{"formula": "Mo-Rh-Ga compound MoRh6Ga", "sg": "P4/mmm, #123", "case": "+2.4% uniaxial strain along [100], other dimensions held", "xc": "SevenNet-0 (machine-learned potential)", "energy relative to the unstrained structure [meV/atom]": 8.008, "σ_uniaxial (tensile > 0) [GPa]": 7.162}
{"formula": "yttrium gallium scandium nitride (Y4GaScN6)", "sg": "C2/m, #12", "xc": "hybrid DFT (HSE06)", "calculated minimum direct band gap [eV]": 2.305}
{"formula": "ZrFePd2", "sg": "I4/mmm", "xc": "hybrid DFT (HSE06)", "calculated band gap Eg [eV]": 0.00}
{"formula": "tungsten dinitride", "sg": "R-3m, #166", "xc": "hybrid DFT (HSE06)", "second-order elastic constant C13 [GPa]": 301.6, "second-order elastic constant C33 [GPa]": 503.0, "second-order elastic constant C44 [GPa]": 173.5, "Poisson's ratio from the Hill-averaged bulk and shear moduli": 0.417, "longitudinal sound speed in the polycrystalline material [km s⁻¹]": 6.016, "polycrystalline transverse sound velocity [km s⁻¹]": 2.264}